DFT results

compound; symmetry; functional; remark; formation energy from the elements [eV per atom]
Na3NbSe4; I-43m; PBEsol; -; -0.9
BaZn2; Imma; r²SCAN; doubtful: it includes the strain energy of another functional's geometry; -0.2
MoRu6; C2/m; PBEsol; -; 0.1
Zr6MnIn2; P-62m; PBEsol; -; -0.3